{"formula": "Sm-substituted polar orthorhombic ZrO2 with Sm on 6.25% of cation sites and 1.56% of the O sites vacant to compensate it", "case": "zero stress, one Zr30Sm2O63 SQS supercell, coherent switching path through the t-phase", "xc": "r2SCAN+rVV10", "remark": "not checked against measurements", "energy barrier for polarization reversal [meV per formula unit]": 36.0, "ΔE between final and initial polarization states, E_final − E_initial, with dopants kept on their original sites [meV per formula unit]": 24.3, "half of the polarisation reversal 2P_s along the c-axis [μC/cm2]": 47.3}
{"formula": "polar Pca2₁ phase of ZrO2 with 6.25 cat.% La and compensating vacancies on 1.56% of O sites, the La filling adjacent cation planes perpendicular to b in turn", "case": "polar–spacer layer exchange pathway, uniform ferroelectric switching in a Zr30La2O63 supercell at zero stress", "xc": "r2SCAN+rVV10", "remark": "not checked against measurements", "energy barrier for polarization reversal [meV per formula unit]": 43.0, "ΔE between final and initial polarization states, E_final − E_initial, with dopants kept on their original sites [meV per formula unit]": 16.7, "half of the polarisation reversal 2P_s along the c-axis [μC/cm2]": 46.2}
{"formula": "Pca2_1 Hf0.5Zr0.5O2:Sn with 6.25% Sn on the cation sublattice and 3.12% uncompensated O vacancies on the O sublattice", "case": "stress-free, one Hf15Zr15Sn2O62 SQS, homogeneous ferroelectric reversal, oxygen shifting across the cation planes via the Pbcm phase", "xc": "DFT-LDA", "remark": "not checked against measurements", "energy barrier for polarization reversal [meV per formula unit]": 125.9, "ΔE between final and initial polarization states, E_final − E_initial, with dopants kept on their original sites [meV per formula unit]": 1.8, "half of the polarisation reversal 2P_s along the c-axis [μC/cm2]": 65.3}
{"formula": "polar orthorhombic (Pca21) HfO2 with Mg on 3.12% of the cation sites and compensating vacancies on 1.56% of the O sites", "case": "(111) film at 0% biaxial strain, one quasi-random Hf31MgO63 cell, uniform polarization reversal through the tetragonal structure", "xc": "HSE06 on r2SCAN+rVV10 geometries", "remark": "not checked against measurements; the tetragonal structure is distorted", "energy barrier for polarization reversal [meV per formula unit]": 62.8}
{"formula": "polar o-phase HfO2 (Pca2_1) doped with Ca on 3.12% of cation sites, with 1.56% of the O sites vacant for charge compensation and a further 1.56% vacant uncompensated", "case": "no applied stress, one quasirandom Hf31CaO62 supercell, lowest-energy route found for polarity inversion of 32 f.u., path unconstrained", "xc": "r2SCAN+rVV10", "remark": "not checked against measurements; a path that begins at a vacancy wasn't tried", "energy barrier for polarization reversal [meV per formula unit]": 55.8}
{"formula": "wurtzite AlN co-doped with Zn (16.7% of cation sites) and Ta (8.33% of cation sites)", "case": "no applied stress, one quasirandom Al36Zn8Ta4N48 supercell, lowest-energy route found for polarity inversion of 48 f.u., path unconstrained", "xc": "DFT (PBEsol)", "remark": "not checked against measurements", "energy barrier for polarization reversal [meV per formula unit]": 78.6}
{"formula": "wurtzite GaN co-doped with Mg (4.17% of cation sites) and Hf (4.17% of cation sites)", "case": "fully relaxed, one Ga44Mg2Hf2N48 SQS, uniform switching through the layered hexagonal (P6_3/mmc) structure", "xc": "HSE06 on r2SCAN+rVV10 geometries", "remark": "not checked against measurements", "energy barrier for polarization reversal [meV per formula unit]": 418.0}
{"formula": "Zn,O-codoped wurtzite GaN with 8.33% of the cation sites occupied by Zn and 8.33% of the anion sites by O", "case": "fully relaxed, one Ga44Zn4N44O4 SQS, uniform switching through the layered hexagonal (P6_3/mmc) structure", "xc": "r2SCAN+rVV10", "remark": "not checked against measurements", "energy barrier for polarization reversal [meV per formula unit]": 441.3, "ΔE between final and initial polarization states, E_final − E_initial, with dopants kept on their original sites [meV per formula unit]": 0.2}
{"formula": "ZrO2:(Y,Ta) in the polar Pca2₁ phase, on 6.25% and 6.25% of cation sites respectively", "case": "no applied stress, one quasirandom Zr28Y2Ta2O64 supercell, lowest-energy route found for polarity inversion of 32 f.u., path unconstrained", "xc": "HSE06 on r2SCAN+rVV10 geometries", "remark": "not checked against measurements", "energy barrier for polarization reversal [meV per formula unit]": 30.7}
{"formula": "Fe-substituted polar orthorhombic Hf0.5Zr0.5O2 with Fe on 18.8% of cation sites and 4.69% of the O sites vacant to compensate it", "case": "stress-free cell, one SQS of composition Hf13Zr13Fe6O61, uniform +P to -P reversal, polar ↔ spacer layers", "xc": "r2SCAN+rVV10", "remark": "not checked against measurements; includes an atom's hop to another site; an electronic state is unsure", "energy barrier for polarization reversal [meV per formula unit]": 59.3, "ΔE between final and initial polarization states, E_final − E_initial, with dopants kept on their original sites [meV per formula unit]": 44.6, "half of the polarisation reversal 2P_s along the c-axis [μC/cm2]": 41.6}
{"formula": "wurtzite AlN with 4.17% B on the cation sublattice", "case": "(0001) film under -2% biaxial strain, one quasirandom Al46B2N48 supercell, lowest of the unconstrained polarization-reversal paths found, 48 f.u. reversed", "xc": "HSE06 on r2SCAN+rVV10 geometries", "remark": "not checked against measurements", "energy barrier for polarization reversal [meV per formula unit]": 91.5}
{"formula": "Cd-substituted polar orthorhombic HfO2 with Cd on 6.25% of cation sites and 3.12% of the O sites vacant to compensate it", "case": "no applied stress, one quasirandom Hf30Cd2O62 supercell, lowest-energy route found for polarity inversion of 32 f.u., path unconstrained", "xc": "DFT-LDA", "remark": "not checked against measurements", "energy barrier for polarization reversal [meV per formula unit]": 31.2}
{"formula": "Ti-alloyed polar Pca2₁ HfO2 with Ti on 25% of cation sites", "case": "stress-free cell, one SQS of composition Hf24Ti8O64, uniform +P to -P reversal, polar ↔ spacer layers", "xc": "DFT-LDA", "remark": "not checked against measurements", "energy barrier for polarization reversal [meV per formula unit]": 61.5, "ΔE between final and initial polarization states, E_final − E_initial, with dopants kept on their original sites [meV per formula unit]": -1.4, "half of the polarisation reversal 2P_s along the c-axis [μC/cm2]": 59.4}
{"formula": "Mg-substituted polar orthorhombic ZrO2 with Mg on 3.12% of cation sites and 1.56% of the O sites vacant to compensate it", "case": "stress-free, one Zr31MgO63 SQS, homogeneous ferroelectric reversal, oxygen shifting across the cation planes via the Pbcm phase", "xc": "DFT (PBEsol)", "remark": "not checked against measurements", "energy barrier for polarization reversal [meV per formula unit]": 129.3, "ΔE between final and initial polarization states, E_final − E_initial, with dopants kept on their original sites [meV per formula unit]": 0.0, "half of the polarisation reversal 2P_s along the c-axis [μC/cm2]": 65.4}
{"formula": "wurtzite Al0.67Sc0.33N:O with 6.25% anion-site substitution and 2.08% of cation sites vacant for charge compensation", "case": "no applied stress, one quasirandom Al31Sc16N45O3 supercell, lowest-energy route found for polarity inversion of 48 f.u., path unconstrained", "xc": "r2SCAN+rVV10", "remark": "not checked against measurements", "energy barrier for polarization reversal [meV per formula unit]": 62.4}
{"formula": "Ce-alloyed polar Pca2₁ HfO2 with Ce on 6.25% of cation sites", "case": "(001)-oriented film at 0% epitaxial strain, biaxial, one Hf30Ce2O64 special quasirandom structure, uniform switching in which polar layers become spacers and vice versa", "xc": "DFT-LDA", "remark": "not checked against measurements", "energy barrier for polarization reversal [meV per formula unit]": 66.6, "ΔE between final and initial polarization states, E_final − E_initial, with dopants kept on their original sites [meV per formula unit]": 0.0, "half of the polarisation reversal 2P_s along the c-axis [μC/cm2]": 53.9}
{"formula": "wurtzite GaN with 33.3% Yb on the cation sublattice", "case": "fully relaxed, one Ga32Yb16N48 SQS, uniform switching through the layered hexagonal (P6_3/mmc) structure", "xc": "DFT-LDA", "remark": "not checked against measurements", "energy barrier for polarization reversal [meV per formula unit]": 223.4, "ΔE between final and initial polarization states, E_final − E_initial, with dopants kept on their original sites [meV per formula unit]": 1.3, "half of the polarisation reversal 2P_s along the c-axis [μC/cm2]": 111.6}
{"formula": "polar orthorhombic (space group No. 29) HfO2 co-substituted with La (6.25% of cation sites) and Al (6.25% of cation sites) plus compensating O-site vacancies (3.12% of O sites)", "case": "stress-free cell, one SQS of composition Hf28La2Al2O62, uniform +P to -P reversal, polar ↔ spacer layers", "xc": "DFT (r2SCAN)", "remark": "not checked against measurements; the polar phase is strongly distorted; includes an atom's hop to another site", "energy barrier for polarization reversal [meV per formula unit]": 26.8, "ΔE between final and initial polarization states, E_final − E_initial, with dopants kept on their original sites [meV per formula unit]": 6.6, "half of the polarisation reversal 2P_s along the c-axis [μC/cm2]": 40.4}
{"formula": "wurtzite GaN with La on 25% of the cation sites", "case": "stress-free, one quasi-random Ga36La12N48 cell, uniform polarization reversal through the layered hexagonal structure", "xc": "DFT (r2SCAN)", "remark": "not checked against measurements", "energy barrier for polarization reversal [meV per formula unit]": 366.8, "ΔE between final and initial polarization states, E_final − E_initial, with dopants kept on their original sites [meV per formula unit]": 14.8, "half of the polarisation reversal 2P_s along the c-axis [μC/cm2]": 113.2}
{"formula": "wurtzite GaN with 16.7% Sc on the cation sublattice", "case": "(0001) film under +1% biaxial strain, one quasirandom Ga40Sc8N48 supercell, lowest of the unconstrained polarization-reversal paths found, 48 f.u. reversed", "xc": "DFT-LDA", "remark": "not checked against measurements", "energy barrier for polarization reversal [meV per formula unit]": 98.4}
{"formula": "polar orthorhombic (space group No. 29) HfO2 co-substituted with Gd (6.25% of cation sites) and Ce (3.12% of cation sites) plus compensating O-site vacancies (1.56% of O sites)", "case": "no applied stress, one quasirandom Hf29Gd2CeO63 supercell, lowest-energy route found for polarity inversion of 32 f.u., path unconstrained", "xc": "DFT-LDA", "remark": "not checked against measurements", "energy barrier for polarization reversal [meV per formula unit]": 47.1}
{"formula": "polar orthorhombic (Pca21) ZrO2 with La on 3.12% of the cation sites, Gd on 3.12% of the cation sites and compensating vacancies on 1.56% of the O sites", "case": "stress-free, one quasi-random Zr30LaGdO63 cell, uniform polarization reversal through the tetragonal structure", "xc": "HSE06 on r2SCAN+rVV10 geometries", "remark": "not checked against measurements", "energy barrier for polarization reversal [meV per formula unit]": 33.4}
{"formula": "ZrO2:(Ga,Nb) in the polar Pca2₁ phase, on 6.25% and 6.25% of cation sites respectively", "case": "no applied stress, one quasirandom Zr28Ga2Nb2O64 supercell, lowest-energy route found for polarity inversion of 32 f.u., path unconstrained", "xc": "HSE06 on r2SCAN+rVV10 geometries", "remark": "not checked against measurements", "energy barrier for polarization reversal [meV per formula unit]": 12.7}
{"formula": "wurtzite AlN with La on 8.33% of the cation sites", "case": "(0001) film at 0% biaxial strain, one quasi-random Al44La4N48 cell, lowest unconstrained path found for polarization reversal in 48 formula units", "xc": "DFT-LDA", "remark": "not checked against measurements", "energy barrier for polarization reversal [meV per formula unit]": 62.9}
{"formula": "wurtzite GaN with Mg on 25% of the cation sites and Ti on 25% of the cation sites", "case": "stress-free, one quasi-random Ga24Mg12Ti12N48 cell, lowest unconstrained path found for polarization reversal in 48 formula units", "xc": "HSE06 on r2SCAN+rVV10 geometries", "remark": "not checked against measurements", "energy barrier for polarization reversal [meV per formula unit]": 75.6}
{"formula": "wurtzite Al0.75Sc0.25N with 8.33% Gd on the cation sublattice", "case": "fully relaxed, one Al32Sc12Gd4N48 SQS, uniform switching through the layered hexagonal (P6_3/mmc) structure", "xc": "DFT-LDA", "remark": "not checked against measurements", "energy barrier for polarization reversal [meV per formula unit]": 98.9, "ΔE between final and initial polarization states, E_final − E_initial, with dopants kept on their original sites [meV per formula unit]": 14.9}
{"formula": "polar orthorhombic (space group No. 29) ZrO2 co-substituted with Al (6.25% of cation sites) and Ce (3.12% of cation sites) plus compensating O-site vacancies (1.56% of O sites)", "case": "stress-free, one Zr29Al2CeO63 SQS, homogeneous ferroelectric reversal, oxygen shifting across the cation planes via the Pbcm phase", "xc": "r2SCAN+rVV10", "remark": "not checked against measurements", "energy barrier for polarization reversal [meV per formula unit]": 134.0, "ΔE between final and initial polarization states, E_final − E_initial, with dopants kept on their original sites [meV per formula unit]": 24.5, "half of the polarisation reversal 2P_s along the c-axis [μC/cm2]": 77.7}
{"formula": "Ti-alloyed polar Pca2₁ ZrO2 with Ti on 6.25% of cation sites", "case": "0% biaxially strained (111) film, disorder represented by a single Zr30Ti2O64 SQS, concerted polarization flip along the tetragonal pathway", "xc": "DFT-LDA", "remark": "not checked against measurements", "energy barrier for polarization reversal [meV per formula unit]": 37.5, "ΔE between final and initial polarization states, E_final − E_initial, with dopants kept on their original sites [meV per formula unit]": 2.5, "half of the polarisation reversal 2P_s along the c-axis [μC/cm2]": 56.9}
{"formula": "wurtzite AlN with Lu on 8.33% of the cation sites", "case": "(0001) film at +3% biaxial strain, one quasi-random Al44Lu4N48 cell, uniform polarization reversal through the layered hexagonal structure", "xc": "DFT (r2SCAN)", "remark": "not checked against measurements", "energy barrier for polarization reversal [meV per formula unit]": 204.1, "ΔE between final and initial polarization states, E_final − E_initial, with dopants kept on their original sites [meV per formula unit]": 0.3, "half of the polarisation reversal 2P_s along the c-axis [μC/cm2]": 113.1}
{"formula": "polar orthorhombic (space group No. 29) ZrO2 co-substituted with La (6.25% of cation sites) and Ti (3.12% of cation sites) plus compensating O-site vacancies (1.56% of O sites)", "case": "no applied stress, one quasirandom Zr29La2TiO63 supercell, lowest-energy route found for polarity inversion of 32 f.u., path unconstrained", "xc": "HSE06 on r2SCAN+rVV10 geometries", "remark": "not checked against measurements", "energy barrier for polarization reversal [meV per formula unit]": 10.2}
{"formula": "Sr-substituted polar orthorhombic Hf0.5Zr0.5O2 with Sr on 6.25% of cation sites and 3.12% of the O sites vacant to compensate it", "case": "stress-free, one Hf15Zr15Sr2O62 SQS, homogeneous ferroelectric reversal, oxygen shifting across the cation planes via the Pbcm phase", "xc": "HSE06 on r2SCAN+rVV10 geometries", "remark": "not checked against measurements", "energy barrier for polarization reversal [meV per formula unit]": 153.6}
{"formula": "wurtzite AlN with 25% Sc on the cation sublattice", "case": "ε = 0% (biaxial), (0001) film, Al36Sc12N48 SQS supercell, collective wurtzite-to-wurtzite inversion via the layered-hexagonal geometry", "xc": "HSE06 on r2SCAN+rVV10 geometries", "remark": "not checked against measurements", "energy barrier for polarization reversal [meV per formula unit]": 280.0}